Formula; Space group; Case; Theory; Result
tetragonal LaBiOS2; -; -; r2SCAN+D4; volume 22.8 A^3/atom
Cs2RbYBr6; Fm-3m; (110) slab; r²SCAN; ionization potential 6.46 eV